DFT results

At the transition-state theory with Eckart tunneling on ωB97M-V//ωB97X-D3(BJ) level, the gas-phase ligand exchange Al(CH3CH(CH3)O)(CH3)2 + SiH3N(CH3)2 → Al(CH3CH(CH3)O)(N(CH3)2)(CH3) + SiH3CH3 (remark: not checked against measurements) shows a log10 of the fraction of collisions leading to reaction at 100 °C (high-pressure limit) of -10.5, a log10 of the fraction of collisions leading to reaction at 200 °C (high-pressure limit) of -10.1, a log10 of the fraction of collisions leading to reaction at 300 °C (high-pressure limit) of -9.7 and a log10 of the fraction of collisions leading to reaction at 400 °C (high-pressure limit) of -9.5.

According to r2SCAN-D4//ωB97X-D3(BJ), the gas-phase dissociative electron attachment e⁻ + Ga(dmae) → Ga⁻ + dmae (dmae: 2-dimethylaminoethoxo) (remark: not checked against measurements; an atom's spin-orbit lowering may be too small) has a thermochemical onset at 0 K of 3.74 eV.

According to RPBE//rev-vdW-DF2, the reaction Ru(C6H6)(chd)* → Ru(cyclo[CH2CHCHCHCHCH])(C6H6)* + H* on Ru(0001) (chd: 1,3-cyclohexadiene) (remark: the reactant is unbound in this method, so this means little) has a reaction barrier measured from the adsorbed reactant of 0.96 eV.

At the DFT-HSE06 level, the H interstitial paired with a Ga-for-Si substitution (Hᵢ–Ga(Si)) in α-quartz SiO₂ (total magnetization (μB): 1 for q = -1, 0 for q = -2, metastable minimum for q = -1) (remark: one charge is never the lowest (negative U); the pair isn't bound at some charges; one vibration describes it poorly; such values missed their lab check) shows a Huang-Rhys parameter for charge state -1, from the relaxed geometry of charge state -2 of 65, an effective phonon energy at charge -1, -1/-2 configuration coordinate of 34 meV, a Huang-Rhys parameter for charge state -2, from the relaxed geometry of charge state -1 of 40, an effective phonon energy at charge -2, -1/-2 configuration coordinate of 59 meV and an emission FWHM at 0 K for hole capture in charge state -2 of 0.70 eV.

According to non-spin-polarized r2SCAN+rVV10//rev-vdW-DF2, the reaction AlH(CH2CHCH2)* → AlH* + CH2CHCH2* on RhAl(110) (remark: the same calculation in rev-vdW-DF2 missed its lab check; these minima needn't be the lowest) has an ETS − E_min, with min the local minimum just before the transition state of 0.784 eV and an activation energy for the back reaction from the local minimum just after the saddle point of 0.440 eV.

At the PBEsol ΔSCF on r2SCAN geometries level, a S-for-O substitution paired with a C-for-O substitution (SO–CO) in m-HfO₂ (charge 0, on the O site with 3 Hf at 2.04 to 2.14 Å and the O site with 4 Hf at 2.14 to 2.25 Å, atom: Hf with 5 O at 2.05 to 2.33 Å, 1 C at 2.18 Å and 1 S at 2.55 Å, 2.2 Å from the defect) (remark: such values missed their lab check, which had only other elements; the frozen core may make Hf's shifts 10 to 20% too large) shows a binding-energy shift of the Hf 4f photoemission peak from its position in the defect-free material of -0.67 eV.

According to DFT-PBEsol, Cl randomly substituted for N in Mo₂N (No. 141) (c = 6.2/100 per lattice site, or 19% relative to N sites only) (remark: the perfect host distorts too; even the perfect host changes shape in PBEsol, so it may not keep this structure; a cell changed shape, which a film might not allow; not fully relaxed) has a typical dNN(Cl–Cl) of 4.12 angstrom, a typical separation of Cl from its nearest N neighbour of 2.71 angstrom, a typical separation of Cl from its nearest Mo neighbour of 2.31 angstrom, a typical dNN(N–N) of 2.82 angstrom, a typical separation of N from its nearest Mo neighbour of 2.05 angstrom and a typical dNN(Mo–Mo) of 2.70 angstrom.

According to DFT-r2SCAN, an H atom (neighbours Ga at 1.62 Å (which has 3 O), In at 2.19 Å (3 O); nearest O at 2.70 and 2.83 Å) at an O vacancy holding one H (charge 0; as H on metal; the missing O was bonded to 1 In, 1 Ga and 1 Zn; nearest metals In at 1.8 Å, Zn at 2.0 Å, Ga at 2.3 Å, In at 3.7 Å and Zn at 4.1 Å) in amorphous InGaZnO4 of low density (4.75 g/cm³) (remark: not checked against measurements; a learned potential made the glass; this form is never the stable one in HSE06) has a one-third of the trace of the ¹H hyperfine tensor of 114 MHz, a ¹H hyperfine interaction along the principal axis of weakest coupling of 104 MHz, a ¹H HFCC (intermediate-magnitude principal component) of 104 MHz and a ¹H A-tensor principal value (largest by absolute value) of 133 MHz.

At the RPBE level, interstitial N at the coincidence interface of C54 TiSi2(001) with Ta-terminated WC-type TaN(0001) (one solute atom per 1.38 nm², matched at 7:19 surface cells, rotated by 4.2°, TaN strained by -1.2% and -1.8%, with a the shortest axis and c the longest) (remark: the same calculation in r2SCAN missed its lab check; an idealized interface, with no sites tried inside the TaN; the conductor would break within itself first) shows a ΔW_sep per solute atom (Rice-Wang), solute on the TaN fracture surface, negative for embrittlement of -1.12 eV.

According to DD-r2SCAN, the H interstitial (Hᵢ) in cubic BAs (No. 216) (most favourable atomic arrangement for each defect charge) (remark: not checked against measurements) has a lowest principal elastic dipole moment at charge -1 and EF = Ev (positive sign: defect expands the lattice) of 3.6 eV, an elastic dipole tensor, middle principal component, q = -1, EF at VBM, positive if the defect expands the lattice of 3.6 eV and an elastic dipole tensor, max. principal value (q = -1, EF at VBM, > 0 for expansion) of 10.8 eV.

At the rev-vdW-DF2 level, the loss of one O atom from adsorbed CH₂CH(CH₂)O to the Ir(111) surface, leaving CH₂CHCH₂* and O* shows a C–O distance in the transition state, breaking bond of 1.93 angstrom, a TS imaginary mode frequency with a frozen slab (absolute value) of 404 1/cm, a net charge on the adsorbate at the saddle point (Bader partitioning) of -0.66 e and an E_ZPE(TS) − E_ZPE(IS) of -0.07 eV.

At the DFT-PBEsol level, a kink in a ledge lying along [1-11] on the (110) surface plane of Mo (No. 229) (from the unreconstructed (17 14 -5) vicinal surface, kink spacing 11.7 Å, terrace width 9.1 Å) (remark: not checked against measurements; depends on the convention for the step's length, here its perpendicular projection) shows a kink formation energy (of one of its two sorts of kink) of 220 meV.

According to DFT-PBEsol, the band of the Ga-F stretch of F bonded to Ga (6 modes per cell) on GaN(10-10), with one F on each top Ga and one H on each top N (computational cell 1.0 nm² in area) (remark: not checked against measurements; rough, from few k-points) has an in-plane infrared intensity Ix + Iy per cell of 480 km/mol.

At the binary-encounter-Bethe (BEB) theory on Hartree-Fock orbitals with an ωB97M-V threshold level, gaseous SnMe3(OSiMe3) (name: trimethyl(trimethylsiloxo)tin) (remark: not checked against measurements) shows a total electron-impact ionization cross section Q_ion(70 eV) of 25.4 Å², a total electron-impact ionization cross section Q_ion(100 eV) of 24.6 Å², a total electron-impact ionization cross section Q_ion(200 eV) of 19.3 Å², a total electron-impact ionization cross section Q_ion(500 eV) of 11.2 Å² and a total electron-impact ionization cross section Q_ion(1000 eV) of 6.77 Å².

According to HSE06 on r2SCAN+rVV10 geometries, anatase-type TiO₂ doped with 1 Ti-site Bi and 1 O-site F per 8 formula units (most stable configuration found, fully relaxed cell) (remark: the same calculation in r2SCAN+rVV10 missed its lab check; these methods wrongly put other TiO2 phases below rutile) has an energy difference ΔE relative to the rutile structure of -106.9 meV per formula unit.

At the TASK on r2SCAN geometries level, Si (Fd-3m) with Ge on 3.12% of the Si sites (1.5×10²¹ cm⁻³) (periodic array of neutral dopants, at the undoped r2SCAN lattice, no spin-orbit coupling) (remark: not checked against measurements) shows a conduction electron group velocity as a fraction of the undoped band's at the filling level for one electron per dopant atom, corrected for folding by the dopant superlattice of 1, a conduction-band unfolding weight at the nominal Fermi energy for one electron per impurity of 99 %, a site-projected CB weight on Ge (at the filling level for 1 electron/dopant) of 3.9 % and a projected weight of the undoped conduction band on the atom to be replaced, at the level one electron per dopant would reach of 3.1 %.